Compound, System, Theory, Remark, ΔE_rxn (species adsorbed separately) [eV]
CH₂CCHC* → CHCCHC* + H* on Co(0001), -, r2SCAN+rVV10//rev-vdW-DF2, not checked against measurements, -0.63
the reaction Ru(acac)2(CO)2* → Ru(acac)(CO)2* + acac* on Ru(10-15), acac: acetylacetonate, rev-vdW-DF2, this method puts whole depositions too far uphill, -2.83
CHCHCHCHCHCHO* → CHCHCHCHCHCO* + H* on Rh(111), -, r2SCAN+rVV10//rev-vdW-DF2, not checked against measurements; the slab's lower magnetic state isn't used, -0.37
the reaction Hf(N(CH3)2)2(NH3)* → Hf(N(CH3)2)2(NH2)* + H* on Hf/N-terminated HfN(100), -, r2SCAN+rVV10//rev-vdW-DF2, this method puts whole depositions too far uphill; the program warned about an electronic state, -1.08